Computed values

DFT-r2SCAN predicts that SrZnCmRuO6 [Pc] has a V/N of 12.2 Å^3/atom. DFT-r2SCAN gives TaCoRuIn [F-43m] a largest on-site spin moment (sphere-integrated) of 1.49 μ_B.